{"compound": "non-crystalline HfO2 with 6.7 surface OH groups per square nanometer", "system": "reaction [C4H9S]* + HfCp2Me2 → Me* + [C4H9S]Hf(C5H5)2Me (HfCp2Me2 = bis(cyclopentadienyl)dimethylhafnium) at a full inhibitor layer of butanethiol (bound by BuSH + OH* → C4H9S* + H2O; 3.3 per nm²), less one molecule per cell,, cell footprint 1.19 nm², gas pressure set to 10 Pa", "method": "transition-state theory on ωB97M-V//r²SCAN+rVV10", "remark": "not checked against measurements; an unconfirmed saddle; one patch of a glass that a learned potential made; with estimated vibrations", "base-10 logarithm of the unimolecular rate constant from the adsorbed state in s⁻¹ at 250 °C": 0.9}